* sulphur (S) (#136): r²SCAN+D3(BJ)+SOC theoretical band gap 0.0 eV; vs experiment: S (native sulfur, Fddd): band gap 2.6 eV (approximate)